With r2SCAN meta-GGA, we obtain for a (100) film of TlHBr2 (about 7 Å thick (on the ordered crystal's own axes), with Cl for the outermost Br) an electron affinity of 3.1 eV.

Calculations on the (11-20) face of CdZn2Se3 [P3m1] (d_slab = 6.1 Å) with PBE0@PBE yield an electron affinity of 3.3 eV.

With r2SCAN+D3(BJ)-ATM, we obtain for the (010) face of Y4AlCl5 [C2/m] (d_slab = 7.5 Å) an electron affinity of 2.8 eV.

Calculations on the (100) face of TlIn4I5 [Immm] (d_slab = 7.2 Å) with HSE03 yield an electron affinity of 3.4 eV.

With mTASK, we obtain for the (010) face of InGa4PAs4 [Imm2] (d_slab = 8.1 Å) an electron affinity of 3.2 eV.

With LAK, we obtain for the (010) face of SnGe2SeTe2 [Cm] (d_slab = 6.3 Å) an electron affinity of 4.1 eV.

Calculations on a sheet of Zr3S3Se2Te [Cm] (1 layer) with DFT-LDA (remark: doubtful) yield an electron affinity of 5.2 eV.

With HSE06 hybrid DFT, we obtain for the (010) face of Hg2Zn3S4Se [Cm] (d_slab = 7.9 Å) an electron affinity of 4.0 eV.

Calculations on a 2D form of LiTlCl4 [C2/m] (2L) with TASK yield an electron affinity of 5.4 eV.

With N12, we obtain for a neutral Se-on-S antisite (site 4 of 5) in a sheet of Sn4GeS5Se5 (30-atom cell) (remark: doubtful) an electron affinity of 5.4 eV.

Calculations on the (010) face of Sr2SnO2S2 [C2/m] (d_slab = 9.5 Å) with PBEsol+D3(BJ) yield an electron affinity of 2.0 eV.

With DFT-LDA, we obtain for the (010) face of GaAl2As2Sb [Imm2] (d_slab = 12.4 Å) an electron affinity of 4.3 eV.

Calculations on the (110) surface of CsPSSe2 [Immm] (22.7 Å film) with DFT (PBEsol) yield an electron affinity of 3.6 eV.

With mBEEF, we obtain for the (100) surface of BeAg2SnS4 [I-42m] (10.5 Å film) an electron affinity of 4.6 eV.

Calculations on the (0001) surface of Mg3Bi2 [R-3c] (8.6 Å film) with LAK yield an electron affinity of 3.3 eV.

With HSE06 hybrid DFT, we obtain for the (100) face of AgCuHgSiS4 [I-4] (d_slab = 8.3 Å) an electron affinity of 5.6 eV.

With WC, we obtain for the (100) face of Zn2AlNO2 [Cmc2_1] (d_slab = 14.2 Å) an electron affinity of 3.8 eV.

With HISS, we obtain for the (010) face of Sr2Sc2O5 [C2/m] (d_slab = 8.2 Å) an electron affinity of 1.0 eV.

Calculations on the (010) face of Al2NP [Cm] (d_slab = 8.7 Å) with r2SCAN meta-GGA yield an electron affinity of 3.9 eV.

With DFT (PBEsol), we obtain for the (001) surface of K2SCl6 [C2/m] (11.1 Å film) an electron affinity of 4.2 eV.

With DFT (PBEsol), we obtain for the (100) face of LuCoO3 perovskite [Pnma] (d_slab = 5.4 Å) an electron affinity of 4.5 eV.

Calculations on the (100) face of HgS [Pmn2_1] (d_slab = 3.8 Å) with r2SCAN meta-GGA yield an electron affinity of 4.1 eV.

With rVV10, we obtain for a sheet of Hf2S3Se [P21/m] (2 layers) an electron affinity of 5.2 eV.

Calculations on a 2D form of GeO [Pca2_1] (2L) with TM yield an electron affinity of 3.0 eV.

Calculations on the (100) face of FrNaH2 [P4/nmm] (d_slab = 4.5 Å) with HISS yield an electron affinity of 0.7 eV.

With HISS, we obtain for the (100) face of Na2ZnSiSe4 [I-4] (d_slab = 13.3 Å) an electron affinity of 3.1 eV.

With HSE06 hybrid DFT, we obtain for the (010) face of GaAlNSb [Cc] (d_slab = 3.7 Å) an electron affinity of 3.4 eV.

Calculations on a sheet of SbBO3 [P-1] (2 layers) with HSE03 yield an electron affinity of 2.4 eV.

With HSE06 hybrid DFT, we obtain for a (100)-oriented film of Ba2Cu2O3 (thickness: approx. 13 Å, indexing: ordered cell) an electron affinity of 1.2 eV.

Calculations on a (110) film of Ga2NP (about 9 Å thick (on the ordered crystal's own axes), with As for the outermost P) with HSE06 hybrid DFT yield an electron affinity of 3.5 eV.

Calculations on the (010) face of Ge2Si2C [Cm] (d_slab = 7.2 Å) with r2SCAN meta-GGA yield an electron affinity of 4.8 eV.

With r2SCAN+D3(BJ), we obtain for a 2D form of TeSe2 [R-3m] (2L) (remark: doubtful: the reference from which the result counts may be unsound) an electron affinity of 5.2 eV.